DFT results

1. D019 Ti3Sn, neutral Sn vacancy defect (VSn), 24-atom cell, Sn-rich: DFT-PBEsol defect formation energy 4.16 eV
2. Al4SnO8 (C2/m), neutral Al vacancy defect (VAl) (4-fold site), 39-atom cell, from the pure elements: DFT-PBEsol defect formation energy 12.33 eV
3. GeSi11 (P-4m2), neutral Si vacancy defect (VSi) (site 3 of 6), 48-atom cell, Si-rich: DFT-PBE defect formation energy 3.39 eV
4. Si2CGe (P3m1), neutral Si antisite on the Ge site (SiGe) (site 1 of 3), 36-atom cell, from the pure elements: revPBE (remark: doubtful: it includes the strain energy of another functional's geometry) defect formation energy -0.43 eV
5. AlPb2VO6 (Amm2), neutral V vacancy, 40-atom cell, from the pure elements: DFT (LDA) defect formation energy 11.13 eV
6. Cd2SnS3 (P-3m1), neutral Ar interstitial, 24-atom cell, from the pure elements: BLYP (remark: doubtful: it includes the strain energy of another functional's geometry) defect formation energy 5.02 eV
7. La2PbSnO6 (R-3), neutral O vacancy, 30-atom cell, from the pure elements: DFT-PBE defect formation energy 4.06 eV
8. Bi3Sb3Se4Te5, neutral Se-on-Te antisite (site 5 of 5) in a sheet, 30-atom cell, from the pure elements: optB86b-vdW (remark: doubtful: it includes the strain energy of another functional's geometry) defect formation energy -0.30 eV
9. Ge6Si (C2/m), neutral Ge vacancy defect (VGe) (site 6 of 6), 56-atom cell, Si-rich: DFT-PBE (remark: doubtful) defect formation energy 2.10 eV
10. CsTiF3 (Pm-3m), neutral Ti vacancy defect (VTi), 40-atom cell, from the pure elements: DFT-PBEsol defect formation energy -1.70 eV
11. RuCuAl4 (P4/mmm), neutral C interstitial (C_i), 24-atom cell, from the pure elements: PET-MAD-S 1.6 (machine-learned potential) defect formation energy 0.72 eV
12. Bi5SbSeTe5 (P3m1), neutral Sb self-interstitial (Sb_i), 36-atom cell, from the pure elements: PBEsol+D3 (remark: doubtful: it includes the strain energy of another functional's geometry) defect formation energy 2.20 eV
13. AlBNAs (Cm), neutral H interstitial, under -1.5% of biaxial strain in the (10-10) plane (on the ordered crystal's own axes), 36-atom cell, from the pure elements: DFT-r2SCAN (remark: doubtful: it includes the strain energy of another functional's geometry) defect formation energy 0.99 eV
14. ordered Sn0.25Si0.75 (Cmcm), neutral Si vacancy defect (VSi) (next to 2 Si and 2 Sn), 32-atom cell, Si-rich: PET-MAD-S 1.6 (machine-learned potential) defect formation energy 2.36 eV
15. Cd3S2Se (P3m1), neutral S vacancy (site 2 of 2), 24-atom cell, from the pure elements: DFT-PBE defect formation energy 2.62 eV
16. Fe2Ni (I4/mmm), neutral Fe vacancy defect (VFe), 27-atom cell, Ni-rich: DFT-r2SCAN (remark: doubtful: it includes the strain energy of another functional's geometry) defect formation energy 1.82 eV